Simulation summary

Calculations on an isolated Pt adatom on single-layer MoTe2 (unreacted with the surface) with GGA-PBEsol (remark: the same calculation in r2SCAN+rVV10 missed its lab check; the program warned about an electronic state) yield an energy released on adsorbing a free atom from vacuum (positive if exothermic) of 4.00 eV.
Calculations on a single bismuth adatom on a bare MgO(100) surface (unreacted with the surface) with HSE06+D3(BJ)//r2SCAN+rVV10 (remark: the same calculation in r2SCAN+rVV10 missed its lab check) yield an energy released on adsorbing a free atom from vacuum (positive if exothermic) of 0.69 eV.